compound; space group; case; method; result
rock-salt YSb; Fm-3m; (110) surface, 6.5 Å film; optB88-vdW; mean density of states in a window of roughly ±0.2 eV centred on EF 0.444 states/eV per atom
(100) D022 ZrAl₃ surface; I4/mmm; 5.9 Å film; DFT-PBEsol; mean density of states in a window of roughly ±0.2 eV centred on EF 0.694 states/eV per atom
tetragonal WSi2; I4/mmm; (110) surface, 15.9 Å film; DFT-PBE; mean density of states in a window of roughly ±0.2 eV centred on EF 0.400 states/eV per atom
TaPtSi2; Pmn21; (100) surface, 3.5 Å film; DFT-PBEsol; mean density of states in a window of roughly ±0.2 eV centred on EF 0.852 states/eV per atom
MnFe2Ni3; P2/m; (001) surface, 6.1 Å film; DFT-PBEsol; "mean density of states in a window of roughly ±0.2 eV centred on EF 1.182 states/eV per atom; spin polarisation near the Fermi level -34.06 %; largest local magnetic moment (spin contribution) 2.819 μ_B"
(101̄0) Pt₂Si surface; P6̄2m; 22.5 Å film; DFT (LDA); mean density of states in a window of roughly ±0.2 eV centred on EF 0.245 states/eV per atom
ThGe₂; -; film with its surfaces parallel to the (001) planes, about 10 Å thick; DFT-r2SCAN; mean density of states in a window of roughly ±0.2 eV centred on EF 0.537 states/eV per atom
AuMg; -; film with its surfaces parallel to the (110) planes, about 9 Å thick, with Ag for the outermost Au; PBE+D3(BJ); mean density of states in a window of roughly ±0.2 eV centred on EF 0.361 states/eV per atom
rock-salt TiN; Fm-3m; -; DFT-r2SCAN; "mean density of states in a window of roughly ±0.2 eV centred on EF 0.407 states/eV per atom; average vF 7.312 10⁵ m/s"
(110) CsCl-type NiMn surface; -; 8.1 Å film; DFT-PBE; "mean density of states in a window of roughly ±0.2 eV centred on EF 0.634 states/eV per atom; spin polarisation near the Fermi level -19.87 %; largest local magnetic moment (spin contribution) 3.562 μ_B"
PtIn₂; -; film with its surfaces parallel to the (111) planes, about 15 Å thick, with Sn for the outermost In; DFT-PBEsol; mean density of states in a window of roughly ±0.2 eV centred on EF 0.456 states/eV per atom
(110) PtCuO₂ surface; Pmna; 8.2 Å film; DFT-PBE; mean density of states in a window of roughly ±0.2 eV centred on EF 0.626 states/eV per atom